| formula | space group | case | method | atomic volume [A^3/atom] |
|---|---|---|---|---|
| Ti2Se3 | R-3c | - | PET-OMat-S (machine-learned potential) | 20.8 |
| Ti3Mg2 | #166 | (0001) plane strained biaxially by -2.4% | EAM (force field) | 18.8 |